second TS of HF-promoted hydrolytic Si–N bond scission in aqueous Si(OH)3-NH2 (a molecular model of silicon nitride), 3 further explicit waters, etchant at 1 mol/L, associative path; at this point: Si-N breaks and H transfer / B3LYP-D4/C-PCM / Si-N bond distance (bond to the leaving group) 2.505 Å / magnitude of the imaginary wavenumber 143 cm⁻¹
third intermediate in the aqueous cleavage of the Si-N bond of Si(NHSiH3)2(OH)-NHSiH3 (a cluster model of silicon nitride) by water (helped by H2SO4), 3 further explicit waters, etchant at 1 mol/L, its parts already together, associative path; at this point: adduct / B3LYP-D4/C-PCM / Si-N bond distance (bond to the leaving group) 2.025 Å
first intermediate in the aqueous cleavage of the Si-N bond of Si(OSiH3)3-NHSiH3 (a cluster model of silicon oxynitride) by HF2⁻, 3 further explicit waters, etchant at 1 mol/L, associative path; at this point: adduct / B3LYP-D4/C-PCM / Si-N bond distance (bond to the leaving group) 1.749 Å / interatomic distance between Si and F in the new bond 1.764 Å / ∠(new bond, bond to LG) 89 °
the gas-phase reaction Si(CH3)3(NHSi(CH3)3) + cyclo[CH2SiH2CH2SiH2] → Si(CH3)3(CH2SiH2CH2SiH2NHSi(CH3)3), second reactant: a molecular model of a carbosilane ring of two Si; surface modeled: a low-k organosilicate / ωB97X-D3(BJ) / length of the first reactant's silicon–nitrogen bond undergoing reaction 1.73 Å / Mayer bond order (MBO) of the reactive Si–N bond in the first reactant 1.08 / Hirshfeld partial charge on Si at the reaction center of the first reactant 0.42 e / internuclear distance of the reacting Si–C bond in the second reactant 1.89 Å / second-reactant Mayer bond order for the Si–C bond that undergoes reaction 1.03 / Si Hirshfeld charge (reaction site, second reactant) 0.34 e
the second transition state in the aqueous cleavage of the Si-N bond of Si(NH2)F2-NHSiH3 (a cluster model of silicon nitride) by water, 3 further explicit waters, in pure water, associative path; at this point: H transfer / B3LYP-D4/C-PCM / Si-N bond distance (bond to the leaving group) 1.730 Å / magnitude of the imaginary wavenumber 164 cm⁻¹
second transition state in the aqueous cleavage of the Si-N bond of Si(NHSiH3)(NH2)2-NHSiH3 (a cluster model of silicon nitride) by water, 3 further explicit waters, in pure water, associative path; at this point: H transfer / B3LYP-D4/C-PCM / Si-N bond distance (bond to the leaving group) 1.925 Å / magnitude of the imaginary wavenumber 898 cm⁻¹
the gas-phase ligand exchange SiH3N(CH3)2 + SiH2Cl2 → SiH3Cl + SiH2ClN(CH3)2 / ωB97X-D3(BJ) / length of the first reactant's silicon–nitrogen bond undergoing reaction 1.72 Å / Mayer bond order (MBO) of the reactive Si–N bond in the first reactant 1.11 / Hirshfeld partial charge on the Si atom of the first reactant 0.34 e / internuclear distance of the reacting Si–Cl bond in the second reactant 2.04 Å / second-reactant Mayer bond order for the Si–Cl bond that undergoes reaction 1.18 / charge on the silicon centre in the second reactant by Hirshfeld partitioning 0.35 e
gas-phase reaction Si(CH3)3(NHSi(CH3)3) + SiH3NHSiH3 → Si(CH3)3(N(SiH3)2) + Si(CH3)3(NH2), second reactant: a molecular model of an imide bridge; surface modeled: silicon nitride / ωB97X-D3(BJ) / r(Si–N) for the bond formed in the first product 1.75 Å / Mayer bond order of the first product's new silicon–nitrogen bond 0.99 / Hirshfeld atomic charge of the silicon at the reaction centre in the first product 0.43 e / length of the newly formed H–N bond in the second product 1.01 Å / Mayer's bond order for the new hydrogen-nitrogen bond in the second-listed product 0.95